Simulation summary

Task: estimate the r2SCAN with half a core hole result for an O atom (neighbours Ga at 1.82 Å (which has 4 O), Ga at 1.87 Å (5 O), Ga at 2.03 Å (5 O); 2.81 Å from the defect) at an O vacancy (charge 0; the missing O was bonded to 1 In and 2 Ga; nearest metals Ga at 1.8 Å, In at 1.8 Å, Ga at 2.6 Å, Ga at 3.3 Å and Ga at 3.3 Å) in amorphous In-Ga-Zn oxide (In:Ga:Zn = 1:4:1) (remark: such values missed their lab check; a learned potential made the glass).
Answer: shift of the onset of the O K-edge absorption (relative to the same atom without the defect) -0.13 eV and shift of the centroid of the O K-edge absorption (relative to the same atom without the defect) 0.00 eV

Task: estimate the LAK with a full core hole on r2SCAN geometries result for an O atom (neighbours Ga at 1.83 Å (which has 3 O), In at 2.03 Å (5 O), Zn at 2.10 Å (4 O); 3.14 Å from the defect) at an O vacancy (charge 0; the missing O was bonded to 1 In, 1 Ga and 1 Zn; nearest metals In at 1.6 Å, Ga at 1.7 Å, Zn at 1.8 Å, In at 3.7 Å and Zn at 4.0 Å) in amorphous InGaZnO4 with a low mass density of 4.75 g cm⁻³ (remark: such values missed their lab check; a learned potential made the glass).
Answer: shift of the onset of the O K-edge absorption (relative to the same atom without the defect) -0.58 eV and shift of the centroid of the O K-edge absorption (relative to the same atom without the defect) 0.13 eV

Q: What does r2SCAN with a full core hole give for an O atom (of a hydroxyl; neighbours Ga at 1.92 Å (which has 4 O), Zn at 2.01 Å (4 O), Zn at 2.18 Å (4 O); H at 0.985 Å; 0.98 Å from the defect) at interstitial H (charge +1; as a hydroxyl; nearest metals Ga at 2.4 Å, Zn at 2.5 Å, Ga at 2.7 Å, Ga at 2.8 Å and Zn at 2.8 Å) in a-Ga-Zn-O (cation ratio Ga:Zn = 2:1) (remark: such values missed their lab check; a learned potential made the glass)?
A: The shift of the onset of the O K-edge absorption (relative to the same atom without the defect) is 2.47 eV and the shift of the centroid of the O K-edge absorption (relative to the same atom without the defect) is 0.92 eV.

Q: What does r2SCAN with half a core hole give for an O atom (neighbours Ga at 1.82 Å (which has 4 O), Zn at 1.90 Å (4 O), In at 2.18 Å (5 O); 3.05 Å from the defect) at an O vacancy (charge 0; the missing O was bonded to 2 Ga and 1 Zn; nearest metals Ga at 1.7 Å, Ga at 1.7 Å, Zn at 2.8 Å, Ga at 3.2 Å and Ga at 3.3 Å) in non-crystalline In–Ga–Zn oxide with [In]:[Ga]:[Zn] = 1:3:2 (remark: such values missed their lab check; a learned potential made the glass)?
A: The shift of the onset of the O K-edge absorption (relative to the same atom without the defect) is -0.05 eV and the shift of the centroid of the O K-edge absorption (relative to the same atom without the defect) is 0.01 eV.